First-principles data

Q: What does DFT (PBEsol) give for a (110)-oriented Ti₄CoAg surface (No. 123) (t_film = 8.3 Å)?
A: The surface energy σ is 2.09 J/m^2.

Q: What does r²SCAN+D3(BJ) give for Cd substituting for Al in CaGa3Al (I4mm) (1 in 9)?
A: The D(E) averaged from about 0.4 eV below to about 0.4 eV above EF is 0.226 states/eV per atom.

Q: What does HSE06 hybrid DFT give for a Zn_Al center (9-fold site) in LaIrAl₆ (No. 123) (sublattice concentration 1/24)?
A: The D(E) averaged from about 0.4 eV below to about 0.4 eV above EF is 0.267 states/eV per atom.

Task: estimate the M05 result for Ga₆PAs₄Sb (No. 8).
Answer: theoretical max. energy gap near EF 1.501 eV and theoretical energy gap between occupied and unoccupied states 1.501 eV

Task: estimate the HSE06 hybrid DFT result for La₂PtGa (No. 11) (remark: doubtful: it includes the strain energy of another functional's geometry).
Answer: enthalpy of formation -0.94 eV atom⁻¹

Q: What does HSE06 hybrid DFT give for a (100)-oriented cerium disulfide surface (No. 129) (t_film = 4.0 Å) (remark: doubtful: this k-mesh is coarse for a metal)?
A: The electron affinity (EA) is 5.18 eV.

Task: estimate the EV93 result for a (110)-oriented MnSn₄Te₅ surface (No. 79) (t_film = 13.8 Å) (remark: not the ground state).
Answer: net spin moment 0.50 μB per atom

Q: What does HSE12 give for Ti₂TeSe₆ (No. 12)?
A: The theoretical energy gap is 0.65 eV.

Task: estimate the r²SCAN+SOC result for a Ta_Nb⁰ center (site 4 of 5) in TaNb₁₄Rh (No. 123) (cell size N_atoms = 32).
Answer: D(E) averaged from about 0.4 eV below to about 0.4 eV above EF 1.113 states/eV per atom

Q: What does r2SCAN meta-GGA give for an Asᵢ⁰ center in AgNi₂AsO₆ (No. 146) (40-atom supercell, elemental reference states) (remark: doubtful: two programs disagree under PBEsol)?
A: The energy of formation is -1.50 eV.

Q: What does HSE06 hybrid DFT give for CsLaIn₂I₆ (No. 146)?
A: The enthalpy of formation is -1.32 eV atom⁻¹.

Q: What does rVV10 give for Ca₃RhCu (No. 59) (remark: doubtful)?
A: The D(E) averaged from about 0.2 eV below to about 0.2 eV above EF is 0.553 states/eV per atom.

Task: estimate the PBEsol+DMFT result for MoPb3O8 (Immm).
Answer: largest screened d-shell local moment in the paramagnetic phase 0.101 μ_B, largest unscreened (instantaneous) d-shell local moment 1.570 μ_B and m*/m_band 1.044

Q: What does EAM (force field) give for Co₃PdNi₂ (No. 187)?
A: The incompressibility is 169 GPa.

Q: What does r2SCAN meta-GGA give for SrLaAl₂O₆ (No. 123)?
A: The D(E) averaged from about 0.4 eV below to about 0.4 eV above EF is 0.577 states/eV per atom.

Q: What does HSE06 hybrid DFT give for Cd₄ZnS₄Te (No. 119)?
A: The theoretical energy gap is 1.28 eV.

Q: What does MACE-MPA-0 (machine-learned potential) give for Y₆MnAs₂ (No. 189)?
A: The wavenumber of the lowest-lying optical phonon at the Brillouin zone centre (negative if imaginary) is 61.00 cm^-1.

Q: What does r2SCAN meta-GGA give for Sr₄Ca₄Si₃Ge (No. 107)?
A: The mh* (harmonic average over directions) is 0.417 m0, the energy relative to the composition-weighted average of SrCaGe and SrCaSi in their P4/nmm forms is 0.017 meV atom⁻¹, the Poisson's ratio from the Hill-averaged bulk and shear moduli is 0.252, the longitudinal sound speed in the polycrystalline material is 4.581 km/s, the S-wave velocity of the polycrystalline material is 2.639 km/s and the θD from the mean sound velocity is 276.4 K.

Q: What does r2SCAN meta-GGA give for the (100) surface of TaMoO4 (Cmmm) (6.9 Å film)?
A: The D(E) averaged from about 0.2 eV below to about 0.2 eV above EF is 0.610 states/eV per atom.

Q: What does DFT (PBEsol) give for ScPt5P (P4/mmm)?
A: The D(E) averaged from about 0.4 eV below to about 0.4 eV above EF is 0.225 states/eV per atom.

Q: What does DFT (PBEsol) give for MgRhCuSn (No. 216)?
A: The D(E) averaged from about 0.2 eV below to about 0.2 eV above EF is 0.406 states/eV per atom, the mean carrier speed at the Fermi energy is 7.974 10⁵ m/s, the VRH shear modulus G is 35.34 GPa, the Young's modulus (Voigt–Reuss–Hill average) is 97.16 GPa, the single-crystal elastic constant C11 is 142.8 GPa and the single-crystal elastic constant C12 is 122.3 GPa.

Q: What does DFT (PBEsol) give for Cd substituting for Sc in ScAu (Pm-3m) (1 in 16)?
A: The substitutional energy is 0.67 eV.

Q: What does HSE06 hybrid DFT give for an Au_Ge center (4-fold site) in titanite-type CaGe₂O₅ (No. 15) (sublattice concentration 1/8)?
A: The theoretical max. energy gap near EF is 1.407 eV, the theoretical energy gap between occupied and unoccupied states is 1.407 eV, the net spin magnetisation per cell is 1 μ_B and the max. atomic spin moment ms is 0.245 μ_B.

Q: What does DFT (PBEsol) give for ordered AgCl₀.₅Br₀.₅ (No. 122)?
A: The VRH shear modulus G is 3.07 GPa, the Young's modulus (Voigt–Reuss–Hill average) is 8.97 GPa, the single-crystal elastic constant C11 is 39.42 GPa, the single-crystal elastic constant C12 is 36.74 GPa, the single-crystal elastic constant C13 is 37.10 GPa and the single-crystal elastic constant C33 is 40.34 GPa.

Q: What does r²SCAN+D3(BJ)+SOC give for La2AgAuSi2 (C2/m)?
A: The D(E) averaged from about 0.4 eV below to about 0.4 eV above EF is 0.452 states/eV per atom.

Q: What does r2SCAN meta-GGA give for a (100)-oriented SrAg₃Ga surface (No. 107) (t_film = 7.0 Å)?
A: The surface energy σ is 0.81 J/m^2.

Task: estimate the DFT-LDA result for a neutral Au vacancy in Zr4AuN3 (P63/mmc) (48-atom cell).
Answer: D(E) averaged from about 0.4 eV below to about 0.4 eV above EF 0.452 states/eV per atom

Task: estimate the r2SCAN meta-GGA result for Pt10CuAg (Cm).
Answer: V/N 15.3 Å3/atom

Q: What does DFT-LDA give for a sheet of Sn2O3 (C2/m) (2 layers)?
A: The electron affinity (EA) is 3.87 eV.

Q: What does r2SCAN meta-GGA give for a (112̄0)-oriented CsClF₆ surface (No. 166) (t_film = 8.6 Å)?
A: The electron affinity (EA) is 4.90 eV.

Q: What does r2SCAN meta-GGA give for a Vac_Zr⁰ center (site 2 of 2) in HfZr₂TaN₄ (No. 156) (32-atom supercell, elemental reference states)?
A: The energy of formation is 3.54 eV.

Task: estimate the vdW-DF3-opt2 result for Hf₂Mo₂C₃ (No. 12).
Answer: D(E) averaged from about 0.2 eV below to about 0.2 eV above EF 0.428 states/eV per atom